{"formula": "Sr,W-codoped polar orthorhombic ZrO₂ (Pca2₁) with 3.12% Sr and 3.12% W on the cation sites", "case": "fully relaxed, single Zr₃₀SrWO₆₄ SQS", "xc": "LDA", "remark": "not checked against measurements", "calculated energy band gap (counting any defect levels) [eV]": 2.48}
{"formula": "P42/nmc-phase ZrO₂ with 6.25% Si cation substitution and uncompensated vacancies on 3.12% of the O sites", "case": "fully relaxed, single Zr₃₀Si₂O₆₂ SQS", "xc": "r²SCAN", "remark": "not checked against measurements", "calculated energy band gap (counting any defect levels) [eV]": 1.37}
{"formula": "wurtzite GaN with Dy on 25% of the cation sites", "case": "stress-free, one quasi-random Ga36Dy12N48 cell", "xc": "LDA", "remark": "the same calculation in HSE06 missed its lab check; 4f levels left out", "calculated energy band gap (counting any defect levels) [eV]": 1.96}
{"formula": "rutile-structured TiO₂ with 2 yttrium substituted for titanium and 2 interstitially incorporated lithium per 8 formula units", "case": "lowest arrangement found, stress-free, space group Ima2", "xc": "DD-PBE0 on r2SCAN+rVV10 geometries", "remark": "not checked against measurements", "calculated energy band gap [eV]": 4.35}